a (100)-oriented Ni₃Sb surface (space group I4/mmm) (t_film = 5.5 Å) was studied in PBEsol, where its electronic DOS in a window of about ±0.2 eV centered on the Fermi energy equals 1.358 states/eV per atom.
Ni₂Ti₃W (space group P4/mmm) was studied in r²SCAN+rVV10, where its electronic DOS in a window of about ±0.2 eV centered on the Fermi energy equals 1.070 states/eV per atom.
Ti2CSb (space group P63/mmc) was studied in SOGGA, where its electronic DOS in a window of about ±0.2 eV centered on the Fermi energy equals 0.686 states/eV per atom.
Within r²SCAN+rVV10+SOC, a (0001)-oriented IrPt₃Sb₈ surface (space group R3̄) (t_film = 11.2 Å) (remark: doubtful) is found to have an electronic DOS in a window of about ±0.2 eV centered on the Fermi energy of 0.418 states/eV per atom.
Within r2SCAN, the (110) surface of HfPdCuGa (space group F-43m) (8.8 Å film) is found to have an electronic DOS in a window of about ±0.2 eV centered on the Fermi energy of 0.568 states/eV per atom.
a (100)-oriented Au₂RhSc surface (space group I4̄m2) (t_film = 4.0 Å) was studied in SG4 (remark: doubtful), where its electronic DOS in a window of about ±0.2 eV centered on the Fermi energy equals 0.489 states/eV per atom.
a (110)-oriented AlRh₅ surface (space group P4/mmm) (t_film = 7.7 Å) was studied in MS-PBEl, where its electronic DOS in a window of about ±0.2 eV centered on the Fermi energy equals 1.477 states/eV per atom.
Within PBEsol+SOC, a film, in (010) orientation, of ScZn₃Zr (thickness t ≈ 13 Å (ordered-cell indices), Lu substitution at the outermost Sc sites) is found to have an electronic DOS in a window of about ±0.2 eV centered on the Fermi energy of 0.731 states/eV per atom.
Within HSE06, the (10-10) surface of VIrGa (space group P-62m) (6.2 Å film) (remark: doubtful: the cells may be in different spin or electronic states, so their differences needn't come from the stated change) is found to have an electronic DOS in a window of about ±0.2 eV centered on the Fermi energy of 0.347 states/eV per atom.
a (110)-oriented N₅Nb₂TiZr₂ surface (space group I4mm) (t_film = 6.6 Å) was studied in HSE12s (remark: doubtful: the cell's symmetry or starting geometry may have kept it from a lower structure), where its electronic DOS in a window of about ±0.2 eV centered on the Fermi energy equals 0.256 states/eV per atom.
a (010)-oriented CaIrMg₂ surface (space group Cmcm) (t_film = 10.2 Å) was studied in HSE06 (remark: doubtful), where its electronic DOS in a window of about ±0.2 eV centered on the Fermi energy equals 0.420 states/eV per atom.
Within PBEsol, a film, in (110) orientation, of Co₂Ni₂Pt (slab thickness of about 7 Å, surface indexed in the ordered cell) is found to have an electronic DOS in a window of about ±0.2 eV centered on the Fermi energy of 1.318 states/eV per atom, an electron spin polarization in an energy window around E_F of -64.29 % and a maximum spin magnetic moment on a single atom of 1.887 μ_B.
The (100) surface of V5Au (space group Cmmm) (6.5 Å film) was studied in HSE06, where its electronic DOS in a window of about ±0.2 eV centered on the Fermi energy equals 0.814 states/eV per atom.
Within PBEsol, a (101̄1)-oriented CoPt₄ surface (space group R3̄m) (t_film = 4.7 Å) is found to have an electronic DOS in a window of about ±0.2 eV centered on the Fermi energy of 1.238 states/eV per atom, an electron spin polarization in an energy window around E_F of -18.88 % and a maximum spin magnetic moment on a single atom of 2.022 μ_B.
Within HSE06, Sc3Ru2Ni (space group P4/mmm) (remark: doubtful) is found to have an electronic DOS in a window of about ±0.2 eV centered on the Fermi energy of 0.341 states/eV per atom.
Within PBEsol, the (111) surface of Ti6Al2C (space group Fm-3m) (18.9 Å film) is found to have an electronic DOS in a window of about ±0.2 eV centered on the Fermi energy of 1.351 states/eV per atom, an electron spin polarization in an energy window around E_F of -1.24 % and a maximum spin magnetic moment on a single atom of 0.318 μ_B.